| compound | symmetry | measured | functional | computed VBM–CBM gap [eV] |
|---|---|---|---|---|
| beryllium aluminate | Pnma, no. 62 | band gap 9.0 eV (approximate value) | DFT-r2SCAN | 7.38 |
| CdHgS$_{2}$ | P$\bar{4}$m2, no. 115 | - | DFT-HSE06 | 1.23 |